DFT results

Task: estimate the r2SCAN+rVV10 result for a tetragonal BaTiO<sub>3</sub>(001) thin film (space group P4mm) with platinum (001) top and bottom electrodes shorted together (17-cation-plane film, BaO termination, fcc Pt strained to fit the film, abrupt single-domain, full Sr replacement of the outermost cations at the top interface, P away from the top interface, planes counted from the top interface, which P points away from) (remark: not checked against measurements).
Answer: out-of-plane polar cation–anion displacement δ<sub>z</sub> in cation plane 13 0.14 Å, out-of-plane polar cation–anion displacement δ<sub>z</sub> in cation plane 14 0.15 Å, out-of-plane polar cation–anion displacement δ<sub>z</sub> in cation plane 15 0.15 Å, out-of-plane polar cation–anion displacement δ<sub>z</sub> in cation plane 16 0.14 Å and out-of-plane polar cation–anion displacement δ<sub>z</sub> in cation plane 17 0.17 Å